DFT results

* InGaZnO4 (amorphous, low density, 4.75 g/cm³), O atom (neighbours Zn at 1.98 Å (which has 4 O), Zn at 2.06 Å (5 O), In at 2.10 Å (5 O), In at 2.16 Å (5 O)), defect-free, quenched sample 6, 1 eV broadening, energy scale calibrated to ZnO's measured peak: r2SCAN with half a core hole (remark: not checked against measurements; a learned potential made the glass) oxygen K-edge photoabsorption cross section at peak 1 of 3 1.03 Mb, σ_abs at O K-edge peak 2 of 3 0.82 Mb, O K-edge XANES peak cross-section (peak 3 of 3) 0.76 Mb
* a-Ga-Zn-O (cation ratio Ga:Zn = 2:1), mean spectrum of 8 random O atoms, defect-free, quenched sample 2, 1 eV broadening, energy scale calibrated to ZnO's measured peak: r2SCAN with half a core hole (remark: not checked against measurements; a learned potential made the glass) O K-edge XAS cross section at the maximum of the sole peak 1.09 Mb
* a-Ga-Zn-O (cation ratio Ga:Zn = 1:1), O atom (neighbours Ga at 1.85 Å (which has 4 O), Ga at 1.89 Å (4 O), Ga at 1.98 Å (3 O); 3.07 Å from the defect) at an O vacancy (charge 0; the missing O was bonded to 1 Ga and 3 Zn; nearest metals Zn at 1.6 Å, Ga at 1.6 Å, Zn at 1.8 Å, Ga at 3.0 Å and Zn at 3.0 Å), 1 eV broadening, energy scale calibrated to ZnO's measured peak: r2SCAN with a full core hole (remark: not checked against measurements; a learned potential made the glass) oxygen K-edge photoabsorption cross section at peak 1 of 2 0.96 Mb, σ_abs at O K-edge peak 2 of 2 1.14 Mb
* a-In-Zn-O (cation ratio In:Zn = 2:1), O atom (neighbours In at 2.16 Å (which has 6 O), In at 2.19 Å (6 O), In at 2.20 Å (6 O), In at 2.39 Å (5 O)), defect-free, quenched sample 5, 1 eV broadening, energy scale calibrated to ZnO's measured peak: r2SCAN with a full core hole (remark: not checked against measurements; a learned potential made the glass) oxygen K-edge photoabsorption cross section at peak 1 of 3 0.87 Mb, σ_abs at O K-edge peak 2 of 3 0.81 Mb, O K-edge XANES peak cross-section (peak 3 of 3) 0.51 Mb
* amorphous InGaZnO_x (In/Ga/Zn molar ratio 3/2/1), O atom (neighbours Ga at 1.85 Å (which has 4 O), In at 2.05 Å (5 O), In at 2.12 Å (6 O)), defect-free, quenched sample 4, 1 eV broadening, energy scale calibrated to ZnO's measured peak: r2SCAN with a full core hole (remark: not checked against measurements; a learned potential made the glass) oxygen K-edge photoabsorption cross section at peak 1 of 2 0.88 Mb, σ_abs at O K-edge peak 2 of 2 0.88 Mb
* amorphous InGaZnO_x (In/Ga/Zn molar ratio 2/3/1), O atom (neighbours Ga at 1.81 Å (which has 4 O), In at 2.11 Å (6 O), In at 2.15 Å (5 O)), defect-free, quenched sample 8, 1 eV broadening, energy scale calibrated to ZnO's measured peak: LAK with a full core hole on r2SCAN geometries (remark: not checked against measurements; a learned potential made the glass) oxygen K-edge photoabsorption cross section at peak 1 of 3 1.19 Mb, σ_abs at O K-edge peak 2 of 3 0.69 Mb, O K-edge XANES peak cross-section (peak 3 of 3) 0.29 Mb
* a-Ga-Zn-O (cation ratio Ga:Zn = 1:2), O atom (neighbours Ga at 1.80 Å (which has 4 O), Ga at 1.83 Å (4 O), Zn at 1.96 Å (4 O)), defect-free, quenched sample 7, 1 eV broadening, energy scale calibrated to ZnO's measured peak: r2SCAN with half a core hole (remark: not checked against measurements; a learned potential made the glass) oxygen K-edge photoabsorption cross section at peak 1 of 2 1.38 Mb, σ_abs at O K-edge peak 2 of 2 0.58 Mb